Simulation summary

| formula | space group | functional | remark | formation energy per atom [eV per atom] |
|---|---|---|---|---|
| ZnCd4S3Se2 | R3m, No. 160 | r²SCAN | - | -0.8 |
| YSc2InC | P4/mmm, No. 123 | PBEsol | - | -0.7 |
| Pt5Ag3 | Amm2, No. 38 | r2SCAN+D3(BJ)-ATM | doubtful: it includes the strain energy of another functional's geometry | 0.0 |
| Sc6TeS4 | C2/m, No. 12 | r2SCAN+rVV10 | - | -1.8 |